* α-cristobalite SiO2(101) slab with single (Q3) silanols at a coverage of 4.9 nm⁻², C atom (in C8H21HfO4; bonded to 2 H, O and C; C-O 1.45 Å, C-C 1.51 Å) of reacted Hf(OEt)4 (turned into C8H21HfO4 (with H from the slab, on O)), 0.61 nm⁻² coverage: HSE06 ΔSCF on r2SCAN+rVV10 geometries (remark: not checked against measurements; other products may be lower) core-level C 1s binding-energy shift (relative to C bonded to 2 H, O and C in gaseous Hf(OEt)4) 0.23 eV